DFT results

[DFT-r2SCAN] tetragonal ThMg2Si2 (thorium magnesium silicide) (space group P4/mmm), partner: Mg(0001): W_adh with Mg(0001) (DFT, r²SCAN) = 1.54 J m-2, wetting ratio Wad/2γ with Mg(0001) (r²SCAN) = 1.26
[DFT-r2SCAN] monoclinic YSc3O (yttrium scandium oxide) (space group P21/c): W_adh with Mg(0001) (DFT, r²SCAN) = 1.28 J m-2, interfacial energy with Mg(0001) (r2SCAN) = 0.51 J m-2, wetting ratio Wad/2γ with Mg(0001) (r²SCAN) = 1.05
[DFT-r2SCAN] HoCoNi2B2 (space group Cmmm), partner: Mg(0001): W_adh with Mg(0001) (DFT, r²SCAN) = 2.89 J m-2, wetting ratio Wad/2γ with Mg(0001) (r²SCAN) = 2.37
[DFT-r2SCAN] Sc2AlO (space group P63/mmc), partner: Mg(0001): W_adh with Mg(0001) (DFT, r²SCAN) = 1.46 J m-2
[DFT-r2SCAN] rhombohedral Sc2NbWC3H (space group R3m): W_adh with Mg(0001) (DFT, r²SCAN) = 2.03 J m-2, wetting ratio Wad/2γ with Mg(0001) (r²SCAN) = 1.66
[DFT-r2SCAN] orthorhombic ZrNi2Be3 intermetallic (space group Cmmm), partner: Mg(0001): W_adh with Mg(0001) (DFT, r²SCAN) = 2.49 J m-2, wetting ratio Wad/2γ with Mg(0001) (r²SCAN) = 2.04
[DFT-r2SCAN] hexagonal Y3NiAl3Si2 (yttrium nickel aluminum silicide) (space group P-62m), partner: Mg(0001), face: (1 1 1): W_adh with Mg(0001) (DFT, r²SCAN) = 1.62 J m-2